Calculated properties

Formula, Space group, System, Theory, Result
NaLa2TaO6, P21/c, holes, r2SCAN + spin-orbit coupling, highest power factor normalised by the relaxation time at 300 K 15 ×10¹⁰ W/(m K² s); highest power factor normalised by the relaxation time at 600 K 16 ×10¹⁰ W/(m K² s); highest power factor normalised by the relaxation time at 900 K 15 ×10¹⁰ W/(m K² s)
LuY15O24, "C2, monoclinic", -, DFT-r2SCAN, mean phonon frequency ⟨ω⟩ for Lu atoms 139 1/cm; mean phonon frequency ⟨ω⟩ for Y atoms 199 1/cm; mean phonon frequency ⟨ω⟩ for O atoms 403 1/cm
Mg2CdS3, "Fdd2, orthorhombic", -, DFT-r2SCAN, mean phonon frequency ⟨ω⟩ for Mg atoms 260 1/cm; mean phonon frequency ⟨ω⟩ for Cd atoms 99 1/cm; mean phonon frequency ⟨ω⟩ for S atoms 242 1/cm
CrSbO5, "C2/c, monoclinic", -, r2SCAN+U and HSE06, electronic dielectric constant 4.08; vibrational part of the static dielectric constant 8.22; refraction index 2.02; refractive index anisotropy (Δn) 0.176; below-bandgap Fresnel reflectance 0.114; electronic polarizability 11.7 Å³ per formula unit
CeMo6S8, "R-3, rhombohedral", -, DFT-r2SCAN, mean atomic volume 19 Å3/atom
Mg2AlCr3S8, "R-3m, rhombohedral", 300 K, DFT-r2SCAN, median mean free path of heat carriers 140 nm; median v_g of heat-carrying phonons 3.6 km s⁻¹; median relaxation time of heat-carrying phonons 30 ps
Sr(OH)Cl, "P63mc, hexagonal", -, DFT-HSE06, electronic dielectric constant 2.57; refraction index 1.60; refractive index anisotropy (Δn) 0.011; below-bandgap Fresnel reflectance 0.054; electronic polarizability 6.10 Å³ per formula unit
RhF4, "P21/c, monoclinic", -, r2SCAN+rVV10, first moment of the normalized phonon density of states 323 1/cm; Θ_D from the first moment of the phonon DOS 620 K; largest phonon band gap 33 1/cm; ZPVE 60.2 meV per atom; c_v at 298 K 0.554 kJ/(kg K)